Computed values

[r²SCAN] amorphous InGaZnO4 (cooled at 3 K/ps), O atom (of a hydroxyl; neighbours Zn at 1.97 Å (which has 4 O), Zn at 1.99 Å (5 O); H at 0.972 Å; 0.97 Å from the defect) at interstitial H (charge +1; as a hydroxyl; nearest metals Zn at 2.4 Å, Zn at 2.5 Å, In at 2.7 Å, Ga at 2.7 Å and Zn at 2.8 Å) (remark: not checked against measurements; a learned potential made the glass; includes a lasting rearrangement of the glass; without the cell's charged background, about 0.2 eV higher per unit of positive charge; with the core hole its sign may differ): initial-state contribution to the O 1s binding energy shift from the average over O atoms in the defect-free film = 0.57 eV, initial-state O 1s core-level binding energy shift relative to the same atom in the defect-free structure = 0.83 eV